DFT results

Within DFT-r2SCAN, half-Heusler TiIrSn is found to have a bulk modulus of 158 GPa. K2NiF5 (P21/c, No. 14) was studied in r2SCAN+U, where its bulk modulus equals 42 GPa. Within DFT-r2SCAN, LiSc2F7 (P4/mbm, No. 127) is found to have a bulk modulus of 99 GPa. Within DFT-r2SCAN, Cr4AlB4 (Immm, No. 71) is found to have a bulk modulus of 273 GPa. In the lab, BAs (cubic, F-43m) shows a bulk modulus of 142 GPa (single crystal). wurtzite BAs (P63mc) was studied in DFT-r2SCAN, where its bulk modulus equals 141 GPa. DyPd2Ga3 (P6/mmm, No. 191) was studied in DFT-r2SCAN, where its bulk modulus equals 126 GPa. Within r2SCAN+rVV10, Li2PtH4 (I4/mmm) is found to have a bulk modulus of 37 GPa. filled skutterudite ThRu4P12 was studied in DFT-r2SCAN, where its bulk modulus equals 178 GPa. Ni7Ga8 (Pm-3m, No. 221) was studied in DFT-r2SCAN, where its bulk modulus equals 163 GPa. ordered CsSe0.5S0.5 (Imm2, No. 44) was studied in r2SCAN+rVV10, where its bulk modulus equals 14 GPa. HgPo (Fm-3m) was studied in r2SCAN+rVV10, where its bulk modulus equals 54 GPa. Within r2SCAN+rVV10, RbSrAs (Pnma, No. 62) is found to have a bulk modulus of 26 GPa.